According to r²SCAN, a Ga atom (bonded to 4 O; 3.40 Å from the defect) at an O vacancy holding one H (charge +1; as H on metal; the missing O was bonded to 2 In and 1 Zn; nearest metals In at 2.0 Å, In at 2.2 Å, Zn at 2.6 Å, Ga at 3.4 Å and Ga at 3.6 Å) in amorphous-phase InGaZnO4 (remark: such values missed their lab check; a learned potential made the glass; includes a lasting rearrangement of the glass; the sign means little, as η is near 1) has a quadrupole coupling C_Q of ⁷¹Ga of -14.8 MHz and a field-gradient asymmetry η of 0.96.